Hf3GeC2 (space group P63/mmc), (10-10) surface
functional: r²SCAN
work function: 3.8 eV

Co2Si(112) surface (space group I4/mcm, no. 140)
functional: r²SCAN
work function: 4.6 eV

Hf2TaC2N(001) surface (space group P4/nmm, no. 129)
functional: r²SCAN
work function: 2.2 eV

GaTcO4(110) surface (space group I4_1md, no. 109)
functional: r²SCAN
work function: 6.2 eV